formula, system, method, remark, result
Si(110) surface with all other surface sites capped by H, "reaction Si2H6(g) → Si2H5* + H* (dissociative adsorption) at two bonded surface atoms (bare Ge and bare Ge), 1.25 nm² simulation cell", RPBE//r2SCAN+rVV10, not checked against measurements, ΔE_ads before reaction (negative if bound) 0.24 eV; reaction energy relative to the separated reactants -0.83 eV
SiO2(101) surface (α-cristobalite) bearing 4.9 OH/nm² as single silanols, "reaction O-Zr(NEtMe)3* + NH3 → O-Zr(NH2)(NEtMe)2* + HNEtMe (co-reactant's ligand exchange; following O-H* + Zr(NEtMe)4 → O-Zr(NEtMe)3* + HNEtMe; the grafted Zr is bonded to one O and one OH of the surface), 1.63 nm² simulation cell", r2SCAN+rVV10, not checked against measurements, "ΔE_ads before reaction (negative if bound) -0.81 eV; E(separated products) − E(separated reactants) 0.61 eV; E(separated products, best site found) − E(separated reactants) -0.04 eV; energy of reaction from isolated reactants to adsorbed products, before any product desorbs -0.30 eV; desorption energy of the gaseous product 0.90 eV"
"clean Si(001)-2×1, strained by −1.5% in its plane", "reaction Si2H6(g) → Si2H5* + H* (dissociative adsorption) at the two atoms of one dimer (bare Si and bare Si), 2.29 nm² cell", RPBE//r2SCAN+rVV10, not checked against measurements, ΔE_ads before reaction (negative if bound) 0.15 eV; reaction energy relative to the separated reactants -1.56 eV
otherwise H-covered 4H-SiC(000-1) with bilayer steps, "reaction SiH4(g) → SiH3* + H* (dissociative adsorption) at two neighbouring atoms of a step's edge (bare Si and bare Si), 2.62 nm² cell", HSE06-D3(BJ)//r2SCAN+rVV10, not checked against measurements; a structure isn't fully relaxed; its electronic state is in doubt, ΔE_ads before reaction (negative if bound) -0.37 eV; reaction energy relative to the separated reactants -3.28 eV